compound; space group; system; theory; result
wurtzite AlN; P63mc; Ge on Al's site next to Y on Al's site, charge +1; DFT-r2SCAN; "average partial charge from Bader analysis of 2 aluminum atoms 3.5 Å away from the defect center 2.41 e; net atomic charge from Bader analysis for one N atom 3.6 Å from the center of the defect -2.28 e; average partial charge from Bader analysis of 4 aluminum atoms 4.1 Å away from the defect center 2.42 e; net atomic charge from Bader analysis for one Al atom 4.2 Å from the center of the defect 2.41 e; net atomic charge from Bader analysis for one Al atom 4.7 Å from the center of the defect 2.42 e; net atomic charge from Bader analysis for one Al atom 5.1 Å from the center of the defect 2.41 e"
sapphire (aluminum oxide); -; defect pair of substitutional Cl on the O site and substitutional Ca on the Al site, charge 0, atom: Al with 5 O at 1.78 to 2.01 Å and 1 Cl at 2.13 Å, 2.1 Å from the defect; DFT-r2SCAN; "ground-state partial charge on aluminum from Bader analysis 2.49 e; Bader charge difference Δq of Al (defective minus pristine crystal) -0.02 e"